perovskite-type SrTiO3 incorporating 1 Ga on the Ti sublattice and 1 H in the interstices per 8 formula units, lowest arrangement found, stress-free, space group Pm, pseudocubic axes a ≤ b ≤ c by PBEsol on r²SCAN+rVV10 geometries (remark: not checked against measurements; its symmetry isn't settled) => mean Z*aa(Sr) 2.53 e, mean Born effective charge Z*bb of Sr 2.56 e, average dynamical effective charge of strontium in the c direction 2.56 e, mean Z*aa(Ti) 6.81 e, mean Born effective charge Z*bb of Ti 6.46 e, average dynamical effective charge of titanium in the c direction 6.91 e
perovskite SrTiO3 with 1 Ti replaced by Ta and 1 O by N in a supercell of 4 formula units, lowest arrangement found, stress-free, space group P4, pseudocubic axes a ≤ b ≤ c by PBEsol on r²SCAN+rVV10 geometries (remark: not checked against measurements) => mean Z*aa(Sr) 2.53 e, mean Born effective charge Z*bb of Sr 2.53 e, average dynamical effective charge of strontium in the c direction 2.54 e, mean Z*aa(Ti) 6.97 e, mean Born effective charge Z*bb of Ti 6.97 e, average dynamical effective charge of titanium in the c direction 6.83 e
perovskite SrHfO3 supercell of 8 formula units with 1 Hf replaced by Sr and 1 O removed, lowest arrangement found, stress-free, space group P1, pseudocubic axes a ≤ b ≤ c by PBEsol on r²SCAN+rVV10 geometries (remark: not checked against measurements) => mean Z*aa(Sr) 2.58 e, mean Born effective charge Z*bb of Sr 2.51 e, average dynamical effective charge of strontium in the c direction 2.52 e, mean Z*aa(Hf) 5.22 e, mean Born effective charge Z*bb of Hf 5.46 e, average dynamical effective charge of hafnium in the c direction 5.45 e
Ruddlesden-Popper phase Sr2TiO4, (001) film clamped to the lattice of LaNiO3, space group I4/mmm, the ideal Ruddlesden-Popper cell's axes a ≤ b by PBEsol on r²SCAN+rVV10 geometries (remark: not checked against measurements) => mean Z*aa(Sr) 2.40 e, mean Born effective charge Z*bb of Sr 2.40 e, average dynamical effective charge of strontium in the c direction 2.69 e, mean Z*aa(Ti) 7.24 e, mean Born effective charge Z*bb of Ti 7.24 e, average dynamical effective charge of titanium in the c direction 4.96 e
perovskite SrTiO3, (001) film at -3% biaxial strain, space group I4cm, pseudocubic axes a ≤ b by PBEsol on r²SCAN+rVV10 geometries (remark: not checked against measurements) => mean Z*aa(Sr) 2.49 e, mean Born effective charge Z*bb of Sr 2.49 e, average dynamical effective charge of strontium in the c direction 2.66 e, mean Z*aa(Ti) 7.17 e, mean Born effective charge Z*bb of Ti 7.17 e, average dynamical effective charge of titanium in the c direction 5.65 e
perovskite-type SrTiO3 incorporating 1 In on the Ti sublattice and 1 H in the interstices per 4 formula units, lowest arrangement found, stress-free, space group P1, pseudocubic axes a ≤ b ≤ c by PBEsol on r²SCAN+rVV10 geometries (remark: not checked against measurements) => mean Z*aa(Sr) 2.44 e, mean Born effective charge Z*bb of Sr 2.55 e, average dynamical effective charge of strontium in the c direction 2.60 e, mean Z*aa(Ti) 6.62 e, mean Born effective charge Z*bb of Ti 6.02 e, average dynamical effective charge of titanium in the c direction 5.47 e
Ruddlesden-Popper phase Sr3Sn2O7, stress-free, space group Cmc21, the ideal Ruddlesden-Popper cell's axes a ≤ b by PBEsol on r²SCAN+rVV10 geometries (remark: not checked against measurements) => mean Z*aa(Sr) 2.43 e, mean Born effective charge Z*bb of Sr 2.43 e, average dynamical effective charge of strontium in the c direction 2.62 e, mean Z*aa(Sn) 4.28 e, mean Born effective charge Z*bb of Sn 4.28 e, average dynamical effective charge of tin in the c direction 3.85 e
perovskite SrTiO3:La,Na (1 La_Sr + 1 Na_Sr per 8 f.u.), lowest arrangement found, stress-free, space group C2, pseudocubic axes a ≤ b ≤ c by PBEsol on r²SCAN+rVV10 geometries (remark: not checked against measurements) => mean Z*aa(Sr) 2.51 e, mean Born effective charge Z*bb of Sr 2.51 e, average dynamical effective charge of strontium in the c direction 2.58 e, mean Z*aa(Na) 1.18 e, mean Born effective charge Z*bb of Na 1.18 e, average dynamical effective charge of sodium in the c direction 1.19 e
Hf-alloyed SrTiO3 perovskite with 1 Hf on the Ti sublattice per 4 formula units, (001) film clamped to the lattice of SrRuO3, space group P4, pseudocubic axes a ≤ b by PBEsol on r²SCAN+rVV10 geometries (remark: not checked against measurements; functionals give different space groups; for one orientation of the dopants) => mean Z*aa(Sr) 2.49 e, mean Born effective charge Z*bb of Sr 2.49 e, average dynamical effective charge of strontium in the c direction 2.63 e, mean Z*aa(Hf) 6.39 e, mean Born effective charge Z*bb of Hf 6.39 e, average dynamical effective charge of hafnium in the c direction 6.46 e
Ca-alloyed SrTiO3 perovskite with 5 Ca on the Sr sublattice per 8 formula units, one quasi-random cell, stress-free, space group Pm, pseudocubic axes a ≤ b ≤ c by PBEsol on r²SCAN+rVV10 geometries (remark: not checked against measurements) => mean Z*aa(Sr) 2.51 e, mean Born effective charge Z*bb of Sr 2.55 e, average dynamical effective charge of strontium in the c direction 2.48 e, mean Z*aa(Ca) 2.44 e, mean Born effective charge Z*bb of Ca 2.46 e, average dynamical effective charge of calcium in the c direction 2.54 e
Ruddlesden-Popper phase Sr2HfO4, (001) film at -2% biaxial strain, space group Pbca, the ideal Ruddlesden-Popper cell's axes a ≤ b by PBEsol on r²SCAN+rVV10 geometries (remark: not checked against measurements) => mean Z*aa(Sr) 2.35 e, mean Born effective charge Z*bb of Sr 2.35 e, average dynamical effective charge of strontium in the c direction 2.72 e, mean Z*aa(Hf) 5.65 e, mean Born effective charge Z*bb of Hf 5.65 e, average dynamical effective charge of hafnium in the c direction 4.87 e
perovskite SrTiO3 with 4 Ba for Sr in 8 formula units, one quasi-random cell, (111) film at +2% biaxial strain, space group Cc, pseudocubic axes a ≤ b ≤ c by PBEsol on r²SCAN+rVV10 geometries (remark: not checked against measurements; for one orientation of the dopants) => mean Z*aa(Sr) 2.59 e, mean Born effective charge Z*bb of Sr 2.59 e, average dynamical effective charge of strontium in the c direction 2.59 e, mean Z*aa(Ba) 2.77 e, mean Born effective charge Z*bb of Ba 2.76 e, average dynamical effective charge of barium in the c direction 2.76 e